{"formula": "HSbS₂", "sg": "P1̄, no. 2", "case": "neutral Va_S center (next to 1 H), 32-atom cell, μi = μi(pure element)", "xc": "r²SCAN+D3(BJ)", "formation energy [eV]": 1.35}
{"formula": "Fe7NiB4", "sg": "Amm2", "case": "neutral Fe vacancy (site 2 of 5), 36-atom cell, from the pure elements", "xc": "r²SCAN+rVV10", "remark": "doubtful: it includes the strain energy of another functional's geometry", "formation energy [eV]": 2.24}
{"formula": "Ca2MgNi4Sb3", "sg": "P-4m2", "case": "neutral Ni-on-Sb antisite (4-fold site), 30-atom cell, from the pure elements", "xc": "HSE06", "remark": "doubtful: it includes the strain energy of another functional's geometry", "formation energy [eV]": 3.09}
{"formula": "V₁₀Si₆C", "sg": "P3̄1m, no. 162", "case": "neutral C_Si center, 34-atom cell, μi = μi(pure element)", "xc": "PBEsol", "formation energy [eV]": 2.17}